{"compound": "the reaction cyclo[C(CH)CHCHCHCHCH]* + O* → cyclo[C(C)CHCHCHCHCH]* + OH* on Mo(110)", "method": "RPBE//rev-vdW-DF2", "remark": "not checked against measurements", "reaction energy at infinite separation of the adsorbed species [eV]": 0.86}
{"compound": "α-cristobalite SiO2(101) with 4.9 single silanols per nm²", "system": "C atom (bonded to 2 H, O and C; one of 4 alike) of intact adsorbed Hf(OEt)4, coverage 0.61 per nm²", "method": "PBEsol ΔSCF on r²SCAN+rVV10 geometries", "remark": "its lab check passed, but had no case like this; at best metastable, as a reacted form is lower", "C 1s core ionization energy (relative to the vacuum level of the surface with no adsorbate, calibrated using one experimental peak) [eV]": 291.39}
{"compound": "first intermediate in the aqueous cleavage of the Si-Si bond of SiH2(OH)-Si(SiH3)(GeH3)2 (a cluster model of SiGe) by HF", "system": "3 further explicit waters, etchant at 1 mol/L, associative path; at this point: adduct", "method": "B3LYP-D4/C-PCM", "length of the Si–Si bond to the leaving group [Å]": 2.364, "Si–F bond distance (new bond) [Å]": 1.813, "bond angle between the newly attached and departing groups [°]": 90}
{"compound": "rock salt GaN with Sc on 41.7% of the cation sites", "system": "stress-free, one quasi-random Ga28Sc20N48 cell", "method": "r²SCAN+rVV10", "Ga effective coordination number": 5.9, "mean bond length at Ga sites [Å]": 2.143, "Sc effective coordination number": 6.0, "mean bond length at Sc sites [Å]": 2.199, "N effective coordination number": 5.9, "mean bond length at N sites [Å]": 2.164}